DFT results

According to r2SCAN with HSE06 band edges, a Mo interstitial defect (Mo_i) in hafnon (HfSiO4) (remark: a lower state may be missing; less sure for a partly filled d or f shell; an unsure finite-size correction; the host's gap may be too narrow) has a transition level above valence band (+6/+5) of 0.82 eV, a transition level below conduction band (+6/+5) of 6.42 eV, a transition level above valence band (+5/+3) of 2.06 eV, a transition level below conduction band (+5/+3) of 5.19 eV, a transition level above valence band (+3/+2) of 2.96 eV and a transition level below conduction band (+3/+2) of 4.28 eV.
At the DFT (r2SCAN) level, the vacancy–vacancy complex (V_O–V_O) in polar orthorhombic HfO2 (Pca21) (in its lowest form at each charge) (remark: the pair may not be bound; a doubtful electronic state; its two charges lie on unlike sites or axes; not checked against measurements) shows a transition level above valence band (+4/+2) of 2.90 eV, a pressure coefficient of the transition level's height above the valence band (+4/+2) of -4 meV/GPa and a pressure coefficient of the transition level's depth below the conduction band (+4/+2) of 15 meV/GPa.
At the hybrid DFT (HSE06) level, substitutional Mg on the Sn site in freestanding 1T-SnSe2 monolayer (remark: such values missed their lab check) shows a transition level above valence band (+2/0) of 0.22 eV, a transition level below conduction band (+2/0) of 1.30 eV, a transition level relative to the vacuum level (+2/0) of -6.36 eV, a transition level above valence band (0/-2) of 1.38 eV, a transition level below conduction band (0/-2) of 0.14 eV and a transition level relative to the vacuum level (0/-2) of -5.20 eV.
At the DD-r2SCAN level, the vacancy–W complex (V_Zr–W_Hf) in ordered Hf0.5Zr0.5O2 (Pc) (an ordered alloy, in its lowest form at each charge) (remark: its two charges lie on unlike sites or axes; not checked against measurements) shows a transition level above valence band (-3/-4) of 4.77 eV, a pressure coefficient of the transition level's height above the valence band (-3/-4) of 16 meV/GPa and a pressure coefficient of the transition level's depth below the conduction band (-3/-4) of -3 meV/GPa.